| crystal | space group | system | method | remark | result |
|---|---|---|---|---|---|
| RbNa2Sc(PO4)2 | P-3m1 | - | r2SCAN | - | magnetic moment 0.0 μB/atom |
| GdYH2O2 | #115 | U: 5, valence: 3 | r2SCAN+U, with Gd³⁺ and U = 5 eV | - | E_g (r2SCAN+U, 4f electrons included) 3.66 eV |
| B4C(20-1) surface | #8 | - | r2SCAN | may be polar | γ_surf 2.9 J m-2 |
| indium tungsten oxide InWO4 | #12 | temperature: 600, bands: hse06, carriers: holes, doping: 19 | AMSET without the carriers' screening of phonons (r2SCAN's bands fitted to HSE06's, with spin-orbit coupling) | - | μ_p at 600 K from AMSET 2 cm² V⁻¹ s⁻¹; AMSET-calculated p-type mobility at 600 K along the axis with the second-highest mobility 1 cm² V⁻¹ s⁻¹; fraction of hole scattering due to polar phonons in the pure crystal at 600 K 98 %; intrinsic hole–polar-phonon scattering rate at 600 K 411.6 per ps; AMSET carrier mobility at a p-type doping level of 10¹⁹ cm⁻³ and T = 600 K 2 cm² V⁻¹ s⁻¹; hole conductivity σ_p from AMSET (10¹⁹ holes/cm³, 600 K) 3 S/cm |